* Cd3ZnS2Se2 [R3m]: PET-OMat-S (machine-learned potential) cell volume per atom 26.4 Å3/atom